First-principles data

[SevenNet-0 (machine-learned potential)] orthorhombic PdPtSeTe [Pmm2]: bulk modulus = 86 GPa
[DFT-PBE] MgCr2S4 [Fd-3m], at 5 GPa: shear modulus (Hill average) = 28.11 GPa, Young's modulus (Hill average) = 77.36 GPa, elastic constant C11 = 123.9 GPa, elastic constant C12 = 93.82 GPa, elastic constant C44 = 42.65 GPa, largest spin moment on one atom = 2.886 μB
[LAK] tetragonal LaSr2NbO6 [P4/mmm]: computed band gap = 0.00 eV
[PET-MAD-S 1.6 (machine-learned potential)] In6AlP7 [R3m]: volume = 24.9 Å³/atom
[DFT-PBE] Ga2AlN2Sb [P3m1]: formation energy = -0.46 eV/atom
[DFT-r2SCAN] orthorhombic MgHf2Nb [Pmm2]: density of states within about 0.2 eV of the Fermi level = 0.914 states/eV per atom, mean Fermi velocity = 2.228 10⁵ m/s
[optB88-vdW] SnSi2O6 [C2]: computed band gap = 3.31 eV
[DFT-PBEsol] cubic MnNi2Si [Pm-3m] (remark: not the ground state; doubtful): net magnetic moment = 0.98 μB/atom